Simulation summary

formula & symmetry & theory & result & measured \\
\hline
tetragonal Ir$_{3}$Sc$_{2}$Y & P4/mmm & PET-OMat-S (machine-learned potential) & elastic stiffness constant C$_{44}$ 67.05 GPa; Poisson's ratio (Voigt–Reuss–Hill average) 0.319; speed of sound (longitudinal, polycrystalline) 4.442 km s⁻¹; aggregate shear-wave velocity V$_{S}$ 2.291 km s⁻¹; elastic-constant Debye temperature T$_{D}$ 291.8 K & - \\
hexagonal Al$_{2}$Fe$_{3}$Ge & P6$_{3}$/mmc & SevenNet-0 (machine-learned potential) & elastic stiffness constant C$_{44}$ 46.23 GPa; Poisson's ratio (Voigt–Reuss–Hill average) 0.357; speed of sound (longitudinal, polycrystalline) 6.301 km s⁻¹; aggregate shear-wave velocity V$_{S}$ 2.973 km s⁻¹; elastic-constant Debye temperature T$_{D}$ 423.9 K & - \\
AgHg2InS4 & I-42m & PET-MAD-S 1.6 (machine-learned potential) & elastic stiffness constant C$_{44}$ 17.59 GPa; Poisson's ratio (Voigt–Reuss–Hill average) 0.403; speed of sound (longitudinal, polycrystalline) 3.356 km s⁻¹; aggregate shear-wave velocity V$_{S}$ 1.351 km s⁻¹; elastic-constant Debye temperature T$_{D}$ 155.1 K & - \\
tetragonal Cu$_{5}$Ag & P4/mmm & SevenNet-0 (machine-learned potential) & elastic stiffness constant C$_{44}$ 51.76 GPa; Poisson's ratio (Voigt–Reuss–Hill average) 0.377; speed of sound (longitudinal, polycrystalline) 4.363 km s⁻¹; aggregate shear-wave velocity V$_{S}$ 1.938 km s⁻¹; elastic-constant Debye temperature T$_{D}$ 277.8 K & - \\
rhombohedral Ni$_{5}$Pd$_{2}$ & R$\bar{3}$m & MACE-MPA-0 (machine-learned potential) & elastic stiffness constant C$_{44}$ 76.49 GPa; Poisson's ratio (Voigt–Reuss–Hill average) 0.314 & - \\
hexagonal Ru$_{3}$Zr$_{3}$Ge$_{2}$Si & P$\bar{6}$2m & MACE-MPA-0 (machine-learned potential) & elastic stiffness constant C$_{44}$ 119.6 GPa; maximum zone-centre phonon frequency ω$_{max}$ of the modelled cell 386.8 cm⁻¹; Poisson's ratio (Voigt–Reuss–Hill average) 0.314; speed of sound (longitudinal, polycrystalline) 6.169 km s⁻¹; aggregate shear-wave velocity V$_{S}$ 3.213 km s⁻¹; elastic-constant Debye temperature T$_{D}$ 421.4 K & - \\
chalcopyrite ZnSnAs2 & I-42d & SOGGA11 & elastic stiffness constant C$_{44}$ 33.92 GPa; Poisson's ratio (Voigt–Reuss–Hill average) 0.322; speed of sound (longitudinal, polycrystalline) 4.173 km s⁻¹; aggregate shear-wave velocity V$_{S}$ 2.138 km s⁻¹; elastic-constant Debye temperature T$_{D}$ 242.3 K & transverse speed of sound = 2.49 km/s, Debye temperature = 271 K (chalcopyrite) \\
TiVInC & P63mc & MACE-MPA-0 (machine-learned potential) & elastic stiffness constant C$_{44}$ 68.49 GPa; Poisson's ratio (Voigt–Reuss–Hill average) 0.289; speed of sound (longitudinal, polycrystalline) 6.254 km s⁻¹; aggregate shear-wave velocity V$_{S}$ 3.405 km s⁻¹; elastic-constant Debye temperature T$_{D}$ 465.5 K & - \\
tetragonal Co$_{2}$NbMg & P4/mmm & SevenNet-l3i5 (machine-learned potential) & elastic stiffness constant C$_{44}$ 45.87 GPa; Poisson's ratio (Voigt–Reuss–Hill average) 0.408; speed of sound (longitudinal, polycrystalline) 4.620 km s⁻¹; aggregate shear-wave velocity V$_{S}$ 1.824 km s⁻¹; elastic-constant Debye temperature T$_{D}$ 252.3 K & - \\
Ca2NiCu & R3m & MACE-MPA-0 (machine-learned potential) & elastic stiffness constant C$_{44}$ 7.53 GPa; Poisson's ratio (Voigt–Reuss–Hill average) 0.283; speed of sound (longitudinal, polycrystalline) 3.575 km s⁻¹; aggregate shear-wave velocity V$_{S}$ 1.965 km s⁻¹; elastic-constant Debye temperature T$_{D}$ 218.9 K & - \\
tetragonal GaPtMg$_{2}$Sr & I4mm & SevenNet-0 (machine-learned potential) & elastic stiffness constant C$_{44}$ 11.12 GPa; Poisson's ratio (Voigt–Reuss–Hill average) 0.369; speed of sound (longitudinal, polycrystalline) 3.135 km s⁻¹; aggregate shear-wave velocity V$_{S}$ 1.430 km s⁻¹; elastic-constant Debye temperature T$_{D}$ 167.1 K & - \\
tetragonal Ni$_{3}$Co$_{2}$ & I4/mmm & EAM (force field) & elastic stiffness constant C$_{44}$ 107.4 GPa; Poisson's ratio (Voigt–Reuss–Hill average) 0.292; speed of sound (longitudinal, polycrystalline) 6.114 km s⁻¹; aggregate shear-wave velocity V$_{S}$ 3.314 km s⁻¹; elastic-constant Debye temperature T$_{D}$ 483.4 K & - \\
tetragonal In$_{2}$AgMnSe$_{4}$ & I$\bar{4}$2m & MACE-MPA-0 (machine-learned potential) & elastic stiffness constant C$_{44}$ 9.77 GPa; Poisson's ratio (Voigt–Reuss–Hill average) 0.412; speed of sound (longitudinal, polycrystalline) 2.952 km s⁻¹; aggregate shear-wave velocity V$_{S}$ 1.139 km s⁻¹; elastic-constant Debye temperature T$_{D}$ 125.2 K & - \\
rhombohedral AlZn$_{2}$Ba & R$\bar{3}$m & SevenNet-l3i5 (machine-learned potential) & elastic stiffness constant C$_{44}$ 11.80 GPa; Poisson's ratio (Voigt–Reuss–Hill average) 0.330; speed of sound (longitudinal, polycrystalline) 3.347 km s⁻¹; aggregate shear-wave velocity V$_{S}$ 1.686 km s⁻¹; elastic-constant Debye temperature T$_{D}$ 190.0 K & - \\
Sb4TeSe3Br4 & P3m1 & MACE-MPA-0+D3(BJ) (machine-learned potential) & elastic stiffness constant C$_{44}$ 9.13 GPa; maximum zone-centre phonon frequency ω$_{max}$ of the modelled cell 196.4 cm⁻¹; formation energy referenced to the P3m1 phases of SbTeBr and SbSeBr 3.750 meV/atom; Poisson's ratio (Voigt–Reuss–Hill average) 0.297 & - \\
hexagonal Ni$_{6}$MgP$_{4}$ & P$\bar{6}$m2 & MACE-MPA-0 (machine-learned potential) & elastic stiffness constant C$_{44}$ 40.15 GPa; maximum zone-centre phonon frequency ω$_{max}$ of the modelled cell 358.9 cm⁻¹; Poisson's ratio (Voigt–Reuss–Hill average) 0.344; speed of sound (longitudinal, polycrystalline) 5.851 km s⁻¹; aggregate shear-wave velocity V$_{S}$ 2.857 km s⁻¹; elastic-constant Debye temperature T$_{D}$ 418.6 K & - \\
RhNi2Al3 & P4/mmm & MACE-MPA-0 (machine-learned potential) & elastic stiffness constant C$_{44}$ 110.1 GPa; Poisson's ratio (Voigt–Reuss–Hill average) 0.303; speed of sound (longitudinal, polycrystalline) 6.597 km s⁻¹; aggregate shear-wave velocity V$_{S}$ 3.509 km s⁻¹; elastic-constant Debye temperature T$_{D}$ 502.7 K & - \\
tetragonal InPt$_{2}$Ti$_{2}$ & P4/mbm & PET-MAD-S 1.6 (machine-learned potential) & elastic stiffness constant C$_{44}$ 65.15 GPa; Poisson's ratio (Voigt–Reuss–Hill average) 0.343; speed of sound (longitudinal, polycrystalline) 4.300 km s⁻¹; aggregate shear-wave velocity V$_{S}$ 2.103 km s⁻¹; elastic-constant Debye temperature T$_{D}$ 272.6 K & - \\
hexagonal Sn$_{6}$V$_{6}$La & P6/mmm & SevenNet-l3i5 (machine-learned potential) & elastic stiffness constant C$_{44}$ 49.74 GPa; Poisson's ratio (Voigt–Reuss–Hill average) 0.312; speed of sound (longitudinal, polycrystalline) 4.975 km s⁻¹; aggregate shear-wave velocity V$_{S}$ 2.600 km s⁻¹; elastic-constant Debye temperature T$_{D}$ 323.7 K & - \\
hexagonal Ni$_{3}$Ti$_{3}$GeSi$_{2}$ & P$\bar{6}$2m & MACE-MPA-0 (machine-learned potential) & elastic stiffness constant C$_{44}$ 112.8 GPa; Poisson's ratio (Voigt–Reuss–Hill average) 0.294; speed of sound (longitudinal, polycrystalline) 6.323 km s⁻¹; aggregate shear-wave velocity V$_{S}$ 3.417 km s⁻¹; elastic-constant Debye temperature T$_{D}$ 476.6 K & - \\
rhombohedral ZrHf$_{2}$S$_{3}$Se$_{3}$ & R3 & PET-OMat-S+D3(BJ) (machine-learned potential) & elastic stiffness constant C$_{44}$ 15.35 GPa; Poisson's ratio (Voigt–Reuss–Hill average) 0.220 & - \\
tetragonal AlTlAg$_{2}$S$_{4}$ & I$\bar{4}$ & MACE-MPA-0+D3(BJ) (machine-learned potential) & elastic stiffness constant C$_{44}$ 20.35 GPa; Poisson's ratio (Voigt–Reuss–Hill average) 0.400; speed of sound (longitudinal, polycrystalline) 3.759 km s⁻¹; aggregate shear-wave velocity V$_{S}$ 1.532 km s⁻¹; elastic-constant Debye temperature T$_{D}$ 181.8 K & - \\
trigonal AgCo$_{2}$ & P$\bar{3}$m1 & EAM (force field) & elastic stiffness constant C$_{44}$ 46.05 GPa; Poisson's ratio (Voigt–Reuss–Hill average) 0.349; speed of sound (longitudinal, polycrystalline) 4.803 km s⁻¹; aggregate shear-wave velocity V$_{S}$ 2.311 km s⁻¹; elastic-constant Debye temperature T$_{D}$ 326.6 K & - \\
tetragonal HgLi$_{2}$SiSe$_{4}$ & I$\bar{4}$2m & SevenNet-0 (machine-learned potential) & elastic stiffness constant C$_{44}$ 14.19 GPa; Poisson's ratio (Voigt–Reuss–Hill average) 0.324; speed of sound (longitudinal, polycrystalline) 3.067 km s⁻¹; aggregate shear-wave velocity V$_{S}$ 1.565 km s⁻¹; elastic-constant Debye temperature T$_{D}$ 178.7 K & - \\